Calculated properties

monoclinic Sn2AgYSe4 (space group P2/m, no. 10) by r²SCAN with spin–orbit coupling -> valence-band spin splitting Δv 0.00 meV, linear-in-k valence-band spin-splitting parameter 0.00 eV Å, spin splitting ΔCB 0.00 meV, linear spin-splitting coefficient of the conduction band 0.00 eV Å
rhombohedral Au3K2RbAs2 (space group R-3m, no. 166) by r²SCAN with spin–orbit coupling -> valence-band spin splitting Δv 0.00 meV, linear-in-k valence-band spin-splitting parameter 0.00 eV Å, spin splitting ΔCB 0.00 meV, linear spin-splitting coefficient of the conduction band 0.00 eV Å
monoclinic As2S3 (space group C2/m, no. 12) by r²SCAN with spin–orbit coupling -> valence-band spin splitting Δv 0.00 meV, linear-in-k valence-band spin-splitting parameter 0.00 eV Å, spin splitting ΔCB 0.00 meV, linear spin-splitting coefficient of the conduction band 0.00 eV Å
orthorhombic Ge2SeS (space group Pmc2_1, no. 26) by r²SCAN with spin–orbit coupling -> valence-band spin splitting Δv 12 meV, linear-in-k valence-band spin-splitting parameter 0.14 eV Å, spin splitting ΔCB 2 meV, linear spin-splitting coefficient of the conduction band 0.05 eV Å